[rev-vdW-DF2] CH₃CH₂OH* → CH₃CH₂O* + H*, Rh(111), 2.5 Me-amd nm⁻² precoverage, 1.57 nm² cell, Me-amd: N,N'-dimethylacetamidinate (remark: this method missed its lab check on clean surfaces' barriers; it binds differently on the clean surface; the clean surface's cell may differ in width): ΔETS relative to the clean surface (gas-phase reference for both) = -0.14 eV